Calculated properties

formula	space group	functional	lightness (L*)	a*	b* (CIELAB color)	chroma C*
Pt3As2	Ibam	DFT (r2SCAN)	77	3	2	4
SnGaLa	P3m1	DFT (r2SCAN)	75	0.00	-2	2
AlIrRuSc	F-43m	DFT (r2SCAN)	75	-7	17	19
Sn2Zn	Fm-3m	DFT (r2SCAN)	96	-4	8	9
Sn2InZnBa	I-4m2	DFT (r2SCAN)	83	0.00	1	1
ScCo2Ni4	I4/mmm	DFT (r2SCAN)	82	2	-1	2
V2ZrScSb2	I4mm	DFT (r2SCAN)	74	1	3	3
SnPd2Ca2	Fdd2	DFT (r2SCAN)	80	2	6	6
Ga3CuLa2	Fmmm	DFT (r2SCAN)	73	-2	0.00	2
AuRhLaGe2	P4/nmm	DFT (r2SCAN)	73	3	3	4
Sn5Nb6Sc	R-3m	DFT (r2SCAN)	75	1	1	1
CoZrP	Pnma	DFT (r2SCAN)	76	2	2	2
PdRhNi6	P4/mmm	DFT (r2SCAN)	88	-2	2	3
Ti2RuPd	P4/mmm	DFT (r2SCAN)	76	-2	-3	3
InCo5	Cmmm	DFT (r2SCAN)	82	2	10	11
Ni6IrPd	P4/mmm	DFT (r2SCAN)	87	-1	2	2